phonons alone in r2SCAN, at 300 K gives Pt3Li2 (space group R-3m) a r2SCAN electron mean free path at 300 K of 19.3 nm.
phonons alone in r2SCAN, at 300 K gives Pd2PrSi2 (space group I4/mmm) a r2SCAN electron mean free path at 300 K of 8.9 nm.
phonons alone in r2SCAN, at 300 K predicts that Zn2Mg2Sr (space group I4/mmm) has a r2SCAN electron mean free path at 300 K of 10.0 nm.
phonons alone in r2SCAN, at 300 K gives Lu2PS (space group R-3m) a r2SCAN electron mean free path at 300 K of 10.9 nm.
phonons alone in r2SCAN, at 300 K gives ZrTeSe (space group P-3m1) a r2SCAN electron mean free path at 300 K of 5.1 nm.
phonons alone in r2SCAN, at 300 K predicts that CsZn2Sb2 (space group I4/mmm) has a r2SCAN electron mean free path at 300 K of 8.0 nm.
phonons alone in r2SCAN, at 300 K predicts that La3P2I (space group P-3m1) has a r2SCAN electron mean free path at 300 K of 7.2 nm.
phonons alone in r2SCAN, at 300 K gives TiThGe3 (space group P63/mmc) a r2SCAN electron mean free path at 300 K of 5.6 nm.
phonons alone in r2SCAN, at 300 K gives TlZr2N MAX phase a r2SCAN electron mean free path at 300 K of 5.2 nm.
phonons alone in r2SCAN, at 300 K gives PtPdLi2H2 (space group P4/mmm) a r2SCAN electron mean free path at 300 K of 28.1 nm.
phonons alone in r2SCAN, at 300 K gives TlPt (space group P63/mmc) a r2SCAN electron mean free path at 300 K of 23.4 nm.
phonons alone in r2SCAN, at 300 K predicts that CsCl-type OsHf has a r2SCAN electron mean free path at 300 K of 81.7 nm.
phonons alone in r2SCAN, at 300 K predicts that GaSr4Ge3 (space group Pmm2) has a r2SCAN electron mean free path at 300 K of 10.7 nm.
phonons alone in r2SCAN, at 300 K predicts that Co2LaB2N (space group I4/mmm) has a r2SCAN electron mean free path at 300 K of 14.6 nm.
phonons alone in r2SCAN, at 300 K gives Ga2Cu2Sr (space group I4/mmm) a r2SCAN electron mean free path at 300 K of 7.2 nm.
phonons alone in r2SCAN, at 300 K predicts that Sn2GaZnBa (space group I4mm) has a r2SCAN electron mean free path at 300 K of 12.8 nm.
phonons alone in r2SCAN, at 300 K gives YRhH (space group P4/mmm) a r2SCAN electron mean free path at 300 K of 12.9 nm.
phonons alone in r2SCAN, at 300 K gives 1T-iridium ditelluride a r2SCAN electron mean free path at 300 K of 3.7 nm.
phonons alone in r2SCAN, at 300 K gives In2AuSr (space group Cmcm) a r2SCAN electron mean free path at 300 K of 11.3 nm.
phonons alone in r2SCAN, at 300 K gives InCdMg6 (space group P-6m2) a r2SCAN electron mean free path at 300 K of 16.6 nm.
phonons alone in r2SCAN, at 300 K gives B33 AlZr a r2SCAN electron mean free path at 300 K of 4.9 nm.
phonons alone in r2SCAN, at 300 K gives Sc6N2H7 (space group P-31m) a r2SCAN electron mean free path at 300 K of 7.1 nm.
phonons alone in r2SCAN, at 300 K gives Sn4Sb3 (space group R-3m) a r2SCAN electron mean free path at 300 K of 10.3 nm.
phonons alone in r2SCAN, at 300 K predicts that LaAlSi2 (space group P-3m1) has a r2SCAN electron mean free path at 300 K of 9.1 nm.
phonons alone in r2SCAN, at 300 K gives La2CaSi2Te2 (space group R-3m) a r2SCAN electron mean free path at 300 K of 5.6 nm.
phonons alone in r2SCAN, at 300 K predicts that CoLaSiH (space group P4/nmm) has a r2SCAN electron mean free path at 300 K of 5.6 nm.
phonons alone in r2SCAN, at 300 K predicts that CaNi2B2N (space group I4/mmm) has a r2SCAN electron mean free path at 300 K of 5.0 nm.
phonons alone in r2SCAN, at 300 K predicts that ZrNbCAs (space group P-3m1) has a r2SCAN electron mean free path at 300 K of 15.6 nm.
phonons alone in r2SCAN, at 300 K gives HfGe2 (space group Cmcm) a r2SCAN electron mean free path at 300 K of 9.6 nm.
phonons alone in r2SCAN, at 300 K predicts that Co2NaAs2 (space group I4/mmm) has a r2SCAN electron mean free path at 300 K of 6.7 nm.
phonons alone in r2SCAN, at 300 K predicts that CaNi2P2 (space group I4/mmm) has a r2SCAN electron mean free path at 300 K of 9.9 nm.
phonons alone in r2SCAN, at 300 K gives OsLaN2 (space group P4/mmm) a r2SCAN electron mean free path at 300 K of 12.0 nm.